DFT results

rev-vdW-DF2 run on monoclinic Hf2 S2 Se1 Te1 (Pm, No. 6) finished: computed band-gap energy = 0.00 eV
revTPSS run on monoclinic In1 Ir1 O4 (P21/c, No. 14) finished: computed band-gap energy = 0.00 eV
HSE06 run on monoclinic Ir1 O4 Y1 (001) (P21/c, No. 14), film thickness 3.6 Å finished: computed band-gap energy = 2.01 eV
HSE06 run on Hf2ZrTiO8 (Imm2) finished: computed band-gap energy = 4.22 eV